Simulation summary

- ScAl7N8 (space group Cm), Sb on Sc's site, an ordered alloy: r²SCAN distance from the Sb atom to its nearest neighbour, N (charge -1) 2.08 Å, displacement of the Sb atom from the lattice site (charge -1) 0.26 Å
- ordered Ga0.125Al0.875N (space group Cm, monoclinic), point defect Sb_Ga, alloy with an ordered atomic arrangement: HSE distance from the Sb atom to its nearest neighbour, N (charge -2) 2.14 Å, displacement of the Sb atom from the lattice site (charge -2) 0.41 Å